PBEsol on r2SCAN+rVV10 geometries gives a free-standing (-111) film of 6 cation layers cut from monoclinic (P21/c) HfO2 (bare, doped with 2 Gd for Hf and 1 O vacancy per 44 Å² cell, dopants in the middle layers) (remark: not checked against measurements) an E_sol vs. Gd2O3 (bixbyite, consumed) and HfO2 (monoclinic, released) of 0.770 eV per Gd and an abs. change in face-to-face E_vac offset (doped vs. undoped) of 0.51 eV.
one-shot HSE06 on r2SCAN+rVV10 orbitals and geometries gives a freestanding (-111)-oriented monoclinic Hf0.5Zr0.5O2 (P21/c) thin film with a thickness of 6 cation layers (Hf and Zr in alternate planes, bare, doped with 2 Gd for Hf and 1 O vacancy per 44 Å² cell, dopants in the middle layers) (remark: not checked against measurements) an E_sol vs. Gd2O3 (bixbyite, consumed) and HfO2 (monoclinic, released) of 0.725 eV per Gd.